Computed values

Calculations on the etch step (*O)3SiCl + HF(g) → (*O)2SiClF + *OH (HF breaking the Si-O back bond) on α-cristobalite SiO2(101) surface with a coverage of 4.9 Cl/nm² (1.63 nm² supercell) with rev-vdW-DF2//r²SCAN+rVV10 (remark: not checked against measurements) yield an adsorption energy before reaction (negative if bound) of -0.21 eV, a reaction energy (from the separated reactants to the product) of 0.62 eV and a reaction energy (from the separated reactants to the product, at the best site found) of -0.29 eV.